First-principles data

formula  space group  case  functional  remark  result
a-SiCN:H (39 at.% H, Si36N22C28H54)  -  reaction Si-H + HF → Si-F + H2 of one molecule with one Si-H bond, at a representative 1.5 Å Si–H bond, with the attacked Si coordinated by 1 H, 1 N and 2 C, and the leaving H by 1 Si  r²SCAN+rVV10  barely checked against measurements; the glass is a bond-switching model; probably about 0.2 eV too low, to judge by coupled cluster on molecules  transition-state energy relative to the gas-phase molecule and pristine glass 1.04 eV; activation energy Ea from the lowest-energy pre-reaction state at the bond 1.44 eV
4-formula-unit SrTiO3 perovskite supercell with 1 Ba substituted for Sr  -  (110) film at -2% biaxial strain, space group Pmm2, pseudocubic axes a ≤ b  LDA  not checked against measurements; functionals disagree on how polar it is; for one orientation of the dopants; the cell is polar, so this may be a frozen ferroelectric's response; omits the quantum motion that keeps real SrTiO3 non-polar; includes local shifts around the defects  ionic polarisation (point-charge model, formal valences) 6.2 μC/cm2
Si2N2O  Cmc21  Sn on Si's site, charge -1, spin 1/2, about C1 symmetry, nucleus: N with 2 Si at 1.68 to 1.69 Å and 1 Sn at 2.05 Å, 2.05 Å from the atom with the most spin  HSE06  this charge is never the stable one  ¹⁴N isotropic hyperfine coupling constant 20.5 MHz; dipolar hyperfine coupling T of ¹⁴N (A∥ = A_iso + 2T) 2.43 MHz; ¹⁴N NQCC -2.04 MHz; asymmetry parameter η 0.14; net spin within the atom's Voronoi cell 0.049 electrons; net s-electron spin within the atom's projector augmented-wave sphere 0.007 electrons
Σ51 (772)[1-10] symmetric tilt grain boundary in bcc W  -  -  RPBE  the same calculation in r2SCAN missed its lab check  γGB 2.406 J/m²
one Ti atom on suspended single-layer 1H-MoS2 with two adjacent S2 double vacancies, each an empty column  -  -  HSE06+rVV10 on r²SCAN+rVV10 geometries  not checked against measurements; leaving the opening costs more  barrier to cross the sheet from its landing position 1.90 eV
gas-phase dissociative ionization e⁻ + AlH(OSiMe3) → Al(OSiMe3) + H⁺ + 2 e⁻  -  -  CCSD(T)//ωB97X-D3(BJ)  not checked against measurements  thermodynamic threshold energy at 0 K 15.02 eV
ordered Sc0.125Al0.875N  Cm  Ni on the Sc site (NiSc), atomically ordered alloy, each species in equilibrium with its pure elemental phase  HSE06  a hybrid suits this metal reservoir poorly; not checked against measurements  formation energy with the Fermi level at midgap 4.16 eV; defect charge state q (EF at midgap) -1 e; E_f(q = +1, EF = E_VBM) 3.91 eV; E_f(q = 0, EF = E_VBM) 4.38 eV; E_f(q = -1, EF = E_VBM) 6.84 eV; E_f(q = -2, EF = E_VBM) 11.77 eV
amorphous In-Ga-Zn oxide (In:Ga:Zn = 3:2:1)  -  O atom (neighbours Zn at 1.99 Å (which has 4 O), In at 2.16 Å (5 O), In at 2.17 Å (6 O), In at 2.46 Å (3 O); 2.4 Å from the defect) at an O vacancy (charge 0; the missing O was bonded to 3 In and 1 Ga; nearest metals In at 1.4 Å, Ga at 2.1 Å, In at 2.3 Å, In at 2.6 Å and Zn at 3.3 Å)  LAK ΔSCF on r²SCAN geometries  not checked against measurements; a learned potential made the glass; it may ionize in a larger cell  oxygen 1s core-level binding energy minus its mean value in the film without defects 0.05 eV
OH⁻-mediated Ge–O cleavage of GeF3-OSiH3, a cluster model of oxidized SiGe, in aqueous solution  -  plus 3 explicit H2O, etchant conc. 1 M, proceeding associatively  ωB97M-V/SMD//B3LYP-D4  this method missed its lab check; the change with temperature is unreliable; rough, as its top isn't a saddle  Δ‡G at 80 °C (greatest increase from the reactants or any preceding local minimum) 48.4 kJ/mol; decadic logarithm of the Eyring–Polanyi rate per bond in s⁻¹ at 80 °C with etchant at 1 mol dm⁻³ 5.7
monoclinic HfO2  -  Mn hopping between interstitial positions, path: the lowest for long-range travel along one line, charge +2  PBEsol  a change of spin could lower the barrier; the supercell may bias an open shell's anisotropy; not checked against measurements  lowest principal component of the activation elastic dipole tensor, transition state minus the orientation average of the ground state (positive if the crystal expands) 1.1 eV; middle eigenvalue of ΔP = P_saddle − ⟨P_ground state⟩, with ⟨ ⟩ the average over orientations (positive for lattice expansion) 8.2 eV; ΔP_max, largest principal elastic dipole of the transition state after subtracting the orientation-averaged ground-state dipole (positive for dilatation of the crystal) 19.1 eV
one Sn atom on free-standing monolayer GaSe with one Se vacancy in the upper face  -  -  RPBE on r²SCAN+rVV10 geometries  not checked against measurements; may not be converged; a trap on the path costs more to leave; from below, a trap on the path costs more to leave; assumes that the spin changes freely  top-to-bottom penetration barrier (Eb) from the as-landed adsorbed state 2.17 eV; penetration barrier from below, relative to the landing site 1.04 eV
wurtzite SiC, 180° domain wall, (10-10) wall plane  -  zigzag-type domain wall, IDB* configuration, strained biaxially by -4% transverse to the polar axis  r²SCAN+rVV10  not checked against measurements; small changes of the gap are unreliable  calculated band gap (of a single domain, on the supercell's k-mesh) 2.12 eV; calculated band gap (with the walls, on the supercell's k-mesh) 2.26 eV; valence-band offset relative to a single domain -0.04 eV; CBM relative to the single-domain CBM 0.10 eV